GaZr3N4 (Pm-3m); r²SCAN; density 7.00 g/cm^3; energy relative to competing phases 236 meV atom⁻¹; cohesive energy E_c 6.28 eV atom⁻¹; electronic DOS g(E_F) 0.27 per eV per atom
Mg5SeS4 (R-3m); r²SCAN+rVV10; bulk modulus B_0 79 GPa